First-principles data

| crystal | space group | system | functional | remark | result |
|---|---|---|---|---|---|
| WMnAs | P4/nmm, No. 129 | - | LDA | - | mean density of states in a window of roughly ±0.2 eV centred on EF 0.964 states/eV per atom |
| Ni2InSb | Pmn21, No. 31 | - | vdW-DF | doubtful: it relaxed to a cell whose proportions differ from the given one's by over 8% | mean density of states in a window of roughly ±0.2 eV centred on EF 0.418 states/eV per atom |
| niobium(IV) carbide | F-43m, No. 216 | - | revPBE | - | mean density of states in a window of roughly ±0.2 eV centred on EF 0.501 states/eV per atom; mean carrier speed at the Fermi energy 5.291 10⁵ m/s |
| platinum | - | - | PBE | - | mean density of states in a window of roughly ±0.2 eV centred on EF 1.789 states/eV per atom; mean carrier speed at the Fermi energy 4.238 10⁵ m/s |
| Pt2GeSi | Pmn21, No. 31 | (010) surface, 11.6 Å thick film | rSCAN | - | mean density of states in a window of roughly ±0.2 eV centred on EF 0.277 states/eV per atom |
| ScCd3 | P63/mmc, No. 194 | (0001) surface, 4.9 Å thick film | optB88-vdW | doubtful | mean density of states in a window of roughly ±0.2 eV centred on EF 1.215 states/eV per atom |
| gold | I4/mmm, No. 139 | - | r²SCAN | - | mean density of states in a window of roughly ±0.2 eV centred on EF 0.265 states/eV per atom; mean carrier speed at the Fermi energy 14.69 10⁵ m/s |
| NiAs-type vanadium phosphide | - | - | PBEsol | - | mean density of states in a window of roughly ±0.2 eV centred on EF 0.608 states/eV per atom |